Q: What does HSE06 on r2SCAN+rVV10 geometries give for t-phase Hf0.5Zr0.5O2 (space group P42/nmc) with 18.8 cation% Ge (unstressed, disorder represented by a single Hf13Zr13Ge6O64 quasirandom cell) (remark: not checked against measurements; the polar phase is strongly distorted; the tetragonal cell is distorted, and is tetragonal only on average)?
A: The highest occupied level relative to that of the polar Pca2_1 phase, aligned at the anions is 0.02 eV and the CBM relative to the polar Pca21 phase's CBM, anion-aligned is 0.22 eV.

Q: What does rev-vdW-DF2 give for AlH[MeC(NMe)2] on IrAl(110) with Al/Ir termination (Me-amd: N,N'-dimethylacetamidinate) (remark: a bond is so stretched that an adsorbate may be little more than its pieces)?
A: The minimum adsorbate–surface Al–Ir distance is 2.42 Å, the nearest-neighbor distance from adsorbate Al to surface Al is 2.96 Å, the minimum adsorbate–surface H–Ir distance is 1.64 Å, the length of the longest Al-N bond within the adsorbed species is 1.93 Å, the length of the longest C-N bond within the adsorbed species is 1.45 Å and the Al–C bond length in the adsorbate is 2.35 Å.

Q: What does PBEsol ΔSCF on r2SCAN geometries give for the Si-Al pair (SiN–AlSi) in beta-silicon nitride (charge +2, on the N site with 3 Si at 1.73 Å, atom: Al with 4 N at 1.80 to 2.07 Å, part of the defect) (remark: such values missed their lab check, which had only other elements)?
A: The Al 2p core-level binding energy shift relative to substitutional Al on the Si site in charge state -1 is 3.00 eV.

Q: What does r2SCAN give for zinc-blende-type Al0.75Sc0.25N alloyed with Si, with cation-site fractions of 18.8% Si and 6.25% compensating vacancies (unstressed, disorder represented by a single Al24Sc12Si9N48 quasirandom cell) (remark: not checked against measurements)?
A: The ΔE vs. wurtzite (B4) is 63.6 meV per formula unit.

Q: What does RPBE//r2SCAN+rVV10 give for the etch step (*Si)2(*SiH)SiF + HF(g) + H2O(g) → (*Si)(*SiH)SiF2 + *SiH + H2O(g) (HF breaking the Si-Si back bond, with H2O as the proton's relay; biaxially strained by +2%) on H/Si(100)-(2×1) with H-Si-Si-H dimers (1.23 nm² slab model) (remark: not checked against measurements)?
A: The energy of co-adsorption of both molecules prior to reaction (exothermic negative) is -0.34 eV, the energy of reaction for infinitely separated reactants and products is -0.43 eV, the energy of the adsorbed products relative to the separated reactants is -0.39 eV and the desorption energy of the gas-phase product is -0.04 eV.

Q: What does RPBE on rescaled r2SCAN geometries give for interstitial H in HfC (Fm-3m) (under 1 bar of H2, if no compound forms) (remark: not checked against measurements)?
A: The common logarithm of the equilibrium H-to-host atom ratio in solid solution at 100 °C is -17.6, the common logarithm of the equilibrium H-to-host atom ratio in solid solution at 400 °C is -11.1 and the common logarithm of the equilibrium H-to-host atom ratio in solid solution at 800 °C is -8.2.

Task: estimate the r2SCAN with HSE06 band edges result for Sr on Zr's site in monoclinic ZrO2 (P21/c) (remark: a further charge may be stable).
Answer: maximum stable charge state 0.00 e and lowest stable defect charge state -2 e

Q: What does harmonic transition-state theory on r2SCAN+rVV10//rev-vdW-DF2 give for the reaction CCHCHC* + O* → CCHCC* + OH* on W(110) (remark: the same calculation in rev-vdW-DF2 missed its lab check on barriers)?
A: The log10 of the forward rate constant in s⁻¹ at 200 °C, per site at unit coverages is -11.8, the log10 of the forward rate constant in s⁻¹ at 300 °C, per site at unit coverages is -7.4, the log10 of the forward rate constant in s⁻¹ at 400 °C, per site at unit coverages is -4.3 and the log10(k_rev/s⁻¹) at 300 °C, per site at unit coverages is 3.6.

Q: What does r2SCAN+rVV10 give for the reaction C-H* + MoO2Cl2 → C-MoO2Cl* + HCl (ligand exchange on a hydrogen-ended surface) on diamond(111), with one H on each top C atom (0.88 nm² cell)?
A: The QTAIM (Bader) charge of the reacting C atom at the transition state is -0.16 e, the QTAIM (Bader) charge of the reacting H atom at the transition state is 0.22 e, the QTAIM (Bader) charge of the reacting Mo atom at the transition state is 2.08 e and the QTAIM (Bader) charge of the reacting Cl atom at the transition state is -0.35 e.

Task: estimate the r2SCAN result for La-doped wurtzite Al0.75Sc0.25N with La on 8.33% of cation sites ((0001) thin film under -1% biaxial strain, one quasirandom Al32Sc12La4N48 supercell) (remark: the same calculation in r2SCAN+rVV10 missed its lab check).
Answer: ε_xx^∞ (x ⊥ c) 5.25 and high-frequency dielectric constant parallel to the c axis 5.39

Q: What does harmonic transition-state theory on rev-vdW-DF2 give for Ta(N(CH3)2)3* dissociation to Ta(N(CH3)2)2* + N(CH3)2* on the Al termination of Al3Ta(110) (remark: this method missed its lab check on barriers)?
A: The log10(k_f/s⁻¹) at 200 °C is 2.8, the log10(k_f/s⁻¹) at 300 °C is 4.6, the log10(k_f/s⁻¹) at 400 °C is 5.9 and the log10(k_rev/s⁻¹) at 300 °C, per site at unit coverages is 2.3.

Q: What does HSE06 on r2SCAN geometries give for an H atom (neighbours Zn at 1.78 Å (which has 3 O), In at 1.83 Å (4 O), In at 2.32 Å (5 O); nearest O at 2.67 and 2.67 Å) at an O vacancy holding two H (charge +2; as one H on metal and a hydroxyl; the missing O was bonded to 3 In and 1 Zn; nearest metals In at 1.8 Å, Zn at 2.0 Å, In at 2.4 Å, In at 2.6 Å and Ga at 3.5 Å) in a-InGaZnO4 (remark: such values missed their lab check, which had only other elements; a learned potential made the glass; includes a lasting rearrangement of the glass)?
A: The C_Q (e²qQ/h) of ²H is 0.048 MHz and the electric field gradient asymmetry parameter is 0.80.

Task: estimate the LAK + Boltzmann transport result for fcc Al(111) roughened by a half-monolayer strip of its own atoms between two straight steps (steps about 14.7 Å apart, 83 Å² surface cell) (remark: the same calculation in r2SCAN missed its lab check).
Answer: degree of diffuse electron scattering, 1 - p (0 when purely specular) 0.649, (ρ_film − ρ_0)·t/2 for a thick film with two identical surfaces, averaged over current directions 6.28 μΩ cm nm, excess resistivity–thickness product per surface in the thick-film limit, with current along the [10-1] step edges 4.87 μΩ cm nm and product of film thickness and extra resistivity from each surface of a thick film, in the [1-21] direction across the step edges 7.68 μΩ cm nm

Task: estimate the r2SCAN-D4//ωB97X-D3(BJ) result for the gas-phase dissociative ionization e⁻ + Sn(allyl)Cl3 → Sn(allyl)Cl2 + Cl⁺ + 2 e⁻ (remark: not checked against measurements).
Answer: 0 K thermochemical threshold energy 16.45 eV

Task: estimate the ωB97M-V//ωB97X-D3(BJ) result for the gas-phase reaction HfCpCl3 + B(OH)(OSiH3)2 → Hf(OB(OSiH3)2)CpCl2 + HCl (second reactant: a molecular model of boron's hydroxyl; surface modeled: silica) (remark: not checked against measurements).
Answer: ΔH‡(298 K) relative to separated reactants on the singlet surface 19.7 kJ mol⁻¹

Task: estimate the vdW-DF2 result for NEt3 adsorbed on TiN(111), with a full layer of O in the places of the next N (non-dissociative adsorption, θ = 1.08 nm⁻²) (remark: an idealized termination; a bond of the surface opens).
Answer: shortest N-Ti bond length between adsorbate and surface 2.20 Å

Task: estimate the r2SCAN+rVV10 result for TiO2 (anatase, 8 f.u.) with Ti partially replaced by 1 Al and 1 V (lowest in energy of the arrangements tried, cell shape and volume relaxed, space group P2) (remark: not checked against measurements).
Answer: maximum deviation of oxygen from its ideal crystallographic position 0.11 Å

Task: estimate the LAK + defect scattering theory result for a W vacancy (VW) in W5Si3 (pentatungsten trisilicide) (I4/mcm, no. 140) (W at the 16k position) (remark: not checked against measurements; spin-orbit coupling would change it).
Answer: direction-averaged residual resistivity per atomic percent in the dilute limit 46.6 μΩ cm per at.%

Task: estimate the r2SCAN+rVV10//rev-vdW-DF2 result for adsorbed SiCl2(CH3)2 on Cu(111) (remark: the same calculation in rev-vdW-DF2 missed its lab check on binding energies).
Answer: Gibbs adsorption energy within the harmonic approximation at 200 °C and 10 Pa 0.64 eV, Gibbs adsorption energy within the harmonic approximation at 300 °C and 10 Pa 0.87 eV and Gibbs adsorption energy within the harmonic approximation at 400 °C and 10 Pa 1.10 eV

Q: What does ωB97M-V/SMD//B3LYP-D4 give for the aqueous oxidation of the Si-H bond of Si(SiH3)(PH2)(OH)-H (a cluster model of silicon with phosphorus) by H2O2 (3 further explicit waters, etchant at 1 mol/L, an alternative to the lowest path found, multistep oxidation) (remark: this method missed its lab check; probably too high, as this functional overestimates saddles with a long O-O bond)?
A: The Gibbs free energy barrier at 25 °C (largest rise from the reactants or any preceding minimum) is 132.2 kJ mol⁻¹.

Task: estimate the PBEsol result for Au on Ta's site in Ta (Im-3m) (remark: this method missed its lab check).
Answer: diagonal component of the isotropic elastic dipole tensor, P_11 = P_22 = P_33 (positive for lattice expansion) -2.1 eV

Q: What does HISS give for F on O's site in amorphous In-Ga-Zn oxide (In:Ga:Zn = 3:1:1) (at an O site originally bonded to Zn at 2.07 Å, In at 2.12 Å, In at 2.16 Å, In at 2.22 Å, Fermi level at the conduction band minimum, against ½F2 and ½O2) (remark: a learned potential made the glass; not checked against measurements; one site in one model)?
A: The ΔE_f (charge +1) is -0.46 eV.

Task: estimate the ωB97M-V/C-PCM//B3LYP-D4 result for the aqueous Si(OH)3-H + H2O reaction (Si-H cleavage) (associative reaction in pure water with 3 more waters included explicitly) (remark: this method missed its lab check).
Answer: Gibbs free energy barrier at 25 °C (largest rise from the reactants or any preceding minimum) 109.5 kJ mol⁻¹ and per-bond log10 TST rate (rate in s⁻¹) in water alone at T = 25 °C -6.4

Task: estimate the optB88-vdW//rev-vdW-DF2 result for AlHF* dissociation to AlH* + F* at the (111) surface of rhodium (remark: the same calculation in rev-vdW-DF2 missed its lab check; a bond is so stretched that an adsorbate may be little more than its pieces).
Answer: reaction barrier measured from the adsorbed reactant 2.29 eV